DFT results

| Formula | Space group | System | Theory | Remark | Result |
|---|---|---|---|---|---|
| Ru | P63/mmc | solute Co on the (0001) surface, unreconstructed, with the B step (close-packed, with a triangular microfacet), on the vicinal (01-19) surface with terraces 10.5 Å wide on average, between A and B steps in turn, one Co per 8.1 Å of step, with Co as an adatom on the terrace, in an fcc hollow | GGA-PBEsol | - | magnetic moment of Co 1.7 μB |
| cubic platinum dialuminide (PtAl2) | Fm-3m | Co diffusing by the vacancy mechanism, occupying the Al lattice site, associated with a missing Al atom | PBEsol on r2SCAN geometries | - | magnetic moment of Co (in the lowest state) 0 μB |
| tetragonal iridium(IV) oxide (IrO2) | P42/mnm | Co diffusing by the vacancy mechanism, occupying the Ir lattice site, associated with a missing Ir atom | optB86b-vdW on r2SCAN geometries | - | magnetic moment of Co (at the transition state) 0.05 μB |
| Ti | P63/mmc | Co on Ti's site at the top of the slip by 1/3[-12-10] on (10-10) | r²SCAN | this method probably overstates the magnetism | magnetic moment of Co (on the site nearest the fault plane) 1.49 μB; magnetic moment of Co (far from the fault) 1.53 μB |
| cubic copper (Cu) | Fm-3m | substitutional-interstitial Co-N pair (Co on the Cu site), cell with 108 lattice sites, defect–defect distance 4.03 Å, 1 bridging host atom, N 6-fold coordinated to Cu | r²SCAN | a lower filling of the d orbitals may be missing | magnetic moment of Co 1.87 μB; magnetic moment of N 0.00 μB |